{"compound": "In6PN2Sb3", "space_group": "Cm", "method": "HSE06", "computed band gap [eV]": 0.00}
{"compound": "ScTiPd6", "space_group": "P4/mmm", "system": "+2% biaxial strain in the (001) plane", "method": "r2SCAN", "computed band gap [eV]": 0.00}
{"compound": "rock-salt ZnO", "space_group": "No. 225", "system": "+1.5% uniaxial strain along [001], other dimensions held", "measured": "unstrained ZnO (P63mc): band gap = 3.4 eV (298 K)", "method": "sX-LDA", "computed band gap [eV]": 2.87}
{"compound": "molybdenum titanium selenide MoTiSe4", "space_group": "No. 12", "system": "on the lattice of HfTiSe4", "method": "r2SCAN+rVV10", "computed band gap [eV]": 0.00}
{"compound": "barium vanadium nickel arsenide BaVNiAs2", "space_group": "No. 119", "system": "spins parallel", "method": "LDA", "computed band gap [eV]": 0.00}
{"compound": "C14H4S12", "space_group": "No. 2", "system": "-1.2% biaxial strain in the (010) plane", "method": "rVV10", "computed band gap [eV]": 0.91}
{"compound": "GeSbF5", "space_group": "P1", "method": "r2SCAN+rVV10", "computed band gap [eV]": 4.75}
{"compound": "Ta5WTi4", "space_group": "P4/mmm", "system": "at 3 GPa", "method": "HSE06", "computed band gap [eV]": 0.00}